α-alumina, zirconium substitutional on aluminum paired with a chlorine substitutional on oxygen, charge +1, spin 1/2, about C1 symmetry, nucleus: Al with 5 O at 1.77 to 2.03 Å and 1 Cl at 2.13 Å, 4.09 Å from the atom with the most spin by r2SCAN on HSE06 geometries (remark: the isotropic part lacks core polarization) → isotropic ²⁷Al HFCC 38.3 MHz, ²⁷Al anisotropic hyperfine constant b (A∥ = a + 2b) 2.04 MHz
wurtzite AlN (P63mc), Ir on Al's site, charge +1, spin 1/2, about C1 symmetry, nucleus: Al with 4 N at 1.87 to 1.88 Å, 3.25 Å from the atom with the most spin by r2SCAN on HSE06 geometries (remark: the isotropic part lacks core polarization) → isotropic ²⁷Al HFCC 18.5 MHz, ²⁷Al anisotropic hyperfine constant b (A∥ = a + 2b) 2.09 MHz